r²SCAN run on V₅Ga₂Si in Fmmm, No. 69, neutral Si-on-Ga antisite defect, 32-atom cell, from the pure elements finished: defect formation enthalpy ΔHf = -1.10 eV
r²SCAN run on NaBaHgSb in F-43m, No. 216, neutral Na-on-Ba antisite defect, 32-atom cell, from the pure elements finished: defect formation enthalpy ΔHf = 1.94 eV
LDA run on Sn₂Pt₂S₇Te in Cm, No. 8, neutral S vacancy (site 1 of 5), 24-atom cell, from the pure elements (remark: doubtful: it includes the strain energy of another functional's geometry) finished: defect formation enthalpy ΔHf = 1.89 eV
LDA run on In5As3Sb2 in C2/m, neutral As-on-In antisite (site 1 of 3), 30-atom cell, from the pure elements (remark: doubtful: it includes the strain energy of another functional's geometry) finished: defect formation enthalpy ΔHf = 0.41 eV
GGA-PBEsol run on Y6GeP2Se3 in P-1, neutral P-on-Se antisite (site 2 of 2), 36-atom cell, from the pure elements (remark: doubtful: it relaxed to a cell whose proportions differ from the given one's by over 8%) finished: defect formation enthalpy ΔHf = 0.55 eV
r²SCAN run on IrB in P6₃/mmc, No. 194, neutral H interstitial, 32-atom cell, Ir-rich finished: defect formation enthalpy ΔHf = 2.28 eV
PET-OMat-S (machine-learned potential) run on La₂Pt₄GeSi₃ in P-4m2, No. 115, neutral Pt-on-Si antisite defect (5-fold site), 30-atom cell, from the pure elements finished: defect formation enthalpy ΔHf = 1.03 eV
r²SCAN run on Mn2SCl2 in C2/m, neutral Mn vacancy, 30-atom cell, from the pure elements (remark: doubtful: it includes the strain energy of another functional's geometry) finished: defect formation enthalpy ΔHf = 3.19 eV
r²SCAN run on Na₂TlBiI₆ in R3, No. 146, neutral I vacancy (site 1 of 2), 30-atom cell, from the pure elements finished: defect formation enthalpy ΔHf = 2.24 eV
GGA-PBEsol run on TlCuZrSe₃ in Cmcm, No. 63, neutral interstitial Zr, 36-atom cell, from the pure elements finished: defect formation enthalpy ΔHf = 0.80 eV
BEEF-vdW run on Li₄CuCl₅ in R3m, No. 160, neutral Cl vacancy (site 4 of 5), 40-atom cell, from the pure elements finished: defect formation enthalpy ΔHf = 5.02 eV
MACE-MPA-0 (machine-learned potential) run on Ca₃LaPt₈ in P1, No. 1, neutral Ca vacancy (next to 3 Ca, 1 La and 12 Pt), 36-atom cell, from the pure elements finished: defect formation enthalpy ΔHf = 2.13 eV
r2SCAN+rVV10 run on TlBr in Cmcm, neutral Br vacancy, 24-atom cell, Br-rich finished: defect formation enthalpy ΔHf = 3.40 eV
PET-OMAD-S (machine-learned potential) run on NbPtCu in P-6m2, neutral Cu vacancy, 36-atom cell, from the pure elements finished: defect formation enthalpy ΔHf = 1.12 eV
r²SCAN run on Hf₂Cr₃Al in R-3m, No. 166, neutral Al-on-Hf antisite defect, 24-atom cell, from the pure elements finished: defect formation enthalpy ΔHf = 0.36 eV
GGA-PBEsol run on Ba₂Zn₃In₂ in C2/m, No. 12, neutral interstitial Zn, 28-atom cell, from the pure elements finished: defect formation enthalpy ΔHf = 0.02 eV